Simulation summary

[HSE06] Cu2Al3 in #164, DFT-r2SCAN optimised crystal structure: average Fermi velocity = 12.3 ×10⁵ m/s